Compound, Space group, System, Method, Remark, Result
Mn₃Co₄Si (manganese cobalt silicide), I4/mmm, "Al atom occupying a Si lattice site (AlSi), 1 out of 4", DFT-PBEsol, -, substitutional energy 0.4 eV
ScInAl₂N₄ (scandium indium aluminum nitride), P3m1, -, PET-OMat-S (machine-learned potential), -, V/N 13 A^3/atom
Ta₂W₂Mo₃P₇ (tantalum tungsten molybdenum phosphide), P3m1, "neutral Ta interstitial (Taᵢ), 56 atoms per supercell", r²SCAN+SOC, -, density of states within about 0.4 eV of the Fermi energy 0.381 states/eV per atom
intermetallic Y₂ZrCo₂, Immm, "(100) surface, film 7.5 angstroms in thickness", DFT-PBEsol, -, surface energy 1.5 J/m²
La₆ZrO₁₂ (lanthanum zirconium oxide), R3̄, "neutral missing O atom (VO) (next to 4 La), 38-atom supercell, elemental reference states", SevenNet-l3i5 (machine-learned potential), -, E_form -0.6 eV
MnNb₂Ge (manganese niobium germanide), Ama2, -, DFT-r2SCAN, "doubtful: a missing or small moment may come from starting with too little spin, or none", bulk modulus K 202 GPa
Tl2HgSe2, P21/c, "neutral Se vacancy, 30-atom cell, from the pure elements", DFT-HSE06, doubtful: it includes the strain energy of another functional's geometry, E_form 0.9 eV
intermetallic NiPt, P3m1, "(112̄0) surface, film 8.0 angstroms in thickness", MGGAC, -, density of states within about 0.2 eV of the Fermi energy 0.699 states/eV per atom; degree of spin polarisation around EF -55.63 %; maximum site-projected spin moment 1.270 Bohr magnetons
Zr₄PtSi (zirconium platinum silicide), P4/mcc, "(101) surface, film 6.2 angstroms in thickness", WC, doubtful: it includes the strain energy of another functional's geometry, surface energy 2.1 J/m²
tetragonal silicon disulfide, -, "Ga atom occupying a Si lattice site (GaSi), 1 out of 8", DFT-r2SCAN, "doubtful: the moment doesn't fit the electron count, so bands are partly filled on this k-mesh", total spin moment ms of the cell 0.713 Bohr magnetons; maximum site-projected spin moment 0.064 Bohr magnetons
Pt2Te, P63/mmc, "P substituting for Te, 1 in 8", vdW-DF3-opt1, -, density of states within about 0.4 eV of the Fermi energy 0.441 states/eV per atom
FePbO₃ (iron lead oxide), R3̄, "freestanding sheet, 2 monolayers", r²SCAN+rVV10, -, magnetic moment 0.8 Bohr magnetons per atom
Au₂CaCuIn₃Y₂, Cm, "Pt atom occupying an Au lattice site (PtAu), 1 out of 6", DFT-PBEsol, -, density of states within about 0.4 eV of the Fermi energy 0.485 states/eV per atom
intermetallic Mg₂ScZn, F4̄3m, "neutral missing Mg atom (VMg) (next to 4 Mg and 4 Sc), 32 atoms per supercell", DFT-r2SCAN, -, density of states within about 0.4 eV of the Fermi energy 0.442 states/eV per atom
intermetallic Ba₃SrAu₄, Im3̄m, "neutral Sr interstitial (Srᵢ), 32-atom supercell, elemental reference states", PET-OMAD-S (machine-learned potential), -, E_form 2.3 eV
Se₂Te₂TiZr, P3m1, "Br atom occupying a Te lattice site (BrTe) (next to 3 Ti), 1 out of 8", vdW-DF-cx, -, density of states within about 0.4 eV of the Fermi energy 0.544 states/eV per atom